La2MnCoSi2 [P-4m2], biaxially strained by +1% in the (001) plane
functional: PW91
electronic density of states near the Fermi level (within about 0.2 eV): 0.899 states/eV per atom
spin polarization ratio near the Fermi energy: -33.09 %
largest on-site spin moment: 1.035 Bohr magnetons

MgNi2Si [P63/mmc]
functional: PBEsol
electronic density of states near the Fermi level (within about 0.2 eV): 0.534 states/eV per atom

AsVS2Se2 [P3m1]
functional: LDA
electronic density of states near the Fermi level (within about 0.2 eV): 0.582 states/eV per atom
spin polarization ratio near the Fermi energy: -11.90 %
largest on-site spin moment: 0.542 Bohr magnetons

HgInO2 [R-3m]
functional: r2SCAN
electronic density of states near the Fermi level (within about 0.2 eV): 0.353 states/eV per atom
average v_F: 3.566 10⁵ m/s

YBaCuRuO5 [P4mm], biaxially strained by -0.8% in the (001) plane
functional: PBEsol
electronic density of states near the Fermi level (within about 0.2 eV): 0.410 states/eV per atom
spin polarization ratio near the Fermi energy: -0.29 %
strain energy: 2.322 meV atom⁻¹
average of the two in-plane principal stresses (tension taken as positive): -3.544 GPa

cubic CdTiO3
functional: PBE
remark: doubtful
electronic density of states near the Fermi level (within about 0.2 eV): 0.019 states/eV per atom

HfTa2Nb2Si5 [R3m]
functional: AM05
electronic density of states near the Fermi level (within about 0.2 eV): 0.529 states/eV per atom

Na6CO [P-6m2]
functional: PBE
electronic density of states near the Fermi level (within about 0.2 eV): 0.333 states/eV per atom

Re2S2SeTe, sheet
functional: RPBE
electronic density of states near the Fermi level (within about 0.2 eV): 0.245 states/eV per atom

hexagonal FeTe [P63/mmc], uniaxial strain ∥ [0001]: -1%
functional: PBE+rVV10L
electronic density of states near the Fermi level (within about 0.2 eV): 0.807 states/eV per atom
average v_F: 3.565 10⁵ m/s
spin polarization ratio near the Fermi energy: -7.87 %
largest on-site spin moment: 1.553 Bohr magnetons
measured: unstrained FeTe (P4/nmm): ordered moment 2.3 μB (for Fe, approximate)

Zr3CN2 [P-3m1], +1.5% biaxial strain in the (11-20) plane, other dimensions held
functional: rev-vdW-DF2
electronic density of states near the Fermi level (within about 0.2 eV): 0.321 states/eV per atom

MgGe2TiTe5 [P3m1], strained +1.5% in shear between [1-100] and [0001]
functional: LDA
electronic density of states near the Fermi level (within about 0.2 eV): 0.387 states/eV per atom
largest on-site spin moment: 0.000 Bohr magnetons
strain energy: 0.206 meV atom⁻¹
shearing stress: 0.154 GPa

MnFePd6 [P4/mmm]
functional: PBE
electronic density of states near the Fermi level (within about 0.2 eV): 0.730 states/eV per atom
spin polarization ratio near the Fermi energy: -18.36 %
largest on-site spin moment: 3.911 Bohr magnetons

AgAs3 [Pm-3m]
functional: PBE
electronic density of states near the Fermi level (within about 0.2 eV): 0.625 states/eV per atom

CuBiTe2 [R-3m]
functional: r2SCAN
electronic density of states near the Fermi level (within about 0.2 eV): 0.259 states/eV per atom
average v_F: 6.105 10⁵ m/s

Ti3HfCN3 [R3m], +2% biaxial strain in the (0001) plane
functional: revPBE
electronic density of states near the Fermi level (within about 0.2 eV): 0.369 states/eV per atom

IrPt3Ge2Si2 [Pm], +1% biaxial strain in the (001) plane
functional: r2SCAN
electronic density of states near the Fermi level (within about 0.2 eV): 0.258 states/eV per atom

GeC [Pmma]
functional: SCAN
electronic density of states near the Fermi level (within about 0.2 eV): 0.186 states/eV per atom

RhAuPb4 [I422]
functional: SCAN
electronic density of states near the Fermi level (within about 0.2 eV): 0.524 states/eV per atom

β-NiZn [Pm-3m], uniaxial strain ∥ [001]: -3.6%
functional: PBEsol
electronic density of states near the Fermi level (within about 0.2 eV): 0.487 states/eV per atom
average v_F: 5.503 10⁵ m/s
σ (uniaxial, tension positive): 0.098 GPa

NiAl3 [R-3m], -0.75% uniaxial strain along [0001]
functional: WC
electronic density of states near the Fermi level (within about 0.2 eV): 0.305 states/eV per atom
average v_F: 6.661 10⁵ m/s

LaWP3 [R-3c]
functional: PBEsol
remark: doubtful
electronic density of states near the Fermi level (within about 0.2 eV): 0.386 states/eV per atom

AlAg [C2/m], (100) biaxial strain, ε_∥ = +1%, ε_⊥ = 0
functional: PBE
electronic density of states near the Fermi level (within about 0.2 eV): 0.376 states/eV per atom
average v_F: 9.399 10⁵ m/s
strain energy: 1.995 meV atom⁻¹
average of the two in-plane principal stresses (tension taken as positive): 1.810 GPa

TaVZr2Si4 [Pmmm], at p = 2.5 GPa
functional: PBEsol
electronic density of states near the Fermi level (within about 0.2 eV): 0.477 states/eV per atom